First-principles data

| Formula | Space group | Case | Method | Remark | Result |
|---|---|---|---|---|---|
| trigonal In2BAs3 | P3m1, trigonal | point defect Cd_{In} (site 4 of 4), 1-in-16 replacement | DFT (PBEsol) | doubtful: the moment doesn't fit the electron count, so bands are partly filled on this k-mesh | net μ_spin per cell 0.719 μ_B; largest on-site spin moment 0.070 μ_B |
| monoclinic ZnN6 | C2, monoclinic | point defect Si_{N} (site 6 of 8), 1-in-48 replacement | N12 | - | net μ_spin per cell 1.002 μ_B; largest on-site spin moment 0.373 μ_B |
| trigonal Ga3NPAs | P3m1, trigonal | neutral point defect Vac_{Ga} (site 4 of 6), supercell of 36 atoms | DFT (r2SCAN) | doubtful | net μ_spin per cell 1 μ_B |
| monoclinic Cs2Hg3I8 | Cm, monoclinic | neutral point defect Vac_{I} (site 2 of 5), supercell of 26 atoms | TASK | - | net μ_spin per cell 1.002 μ_B; largest on-site spin moment 0.289 μ_B |
| rhombohedral Fr2HCl | R-3m, rhombohedral | neutral point defect Fr_{i}, supercell of 28 atoms | DFT (r2SCAN) | doubtful: the moment doesn't fit the electron count, so bands are partly filled on this k-mesh | net μ_spin per cell 0.750 μ_B; largest on-site spin moment 0.014 μ_B |
| 4M-yttrium fluoroselenide | - | point defect Sb_{Se} (site 4 of 4), 1-in-16 replacement | hybrid DFT (HSE06) | - | net μ_spin per cell 1 μ_B; largest on-site spin moment 0.440 μ_B |
| Cu2ZnSnS4 | I-4 | Rh substituting for Sn, 1 in 4 | DSH | doubtful | net μ_spin per cell 1 μ_B; largest on-site spin moment 0.969 μ_B |
| trigonal Ba3Rh2BiO9 | P-3m1, trigonal | neutral point defect O_{i}, supercell of 30 atoms | DFT (r2SCAN) | - | net μ_spin per cell 5.938 μ_B; largest on-site spin moment 0.814 μ_B |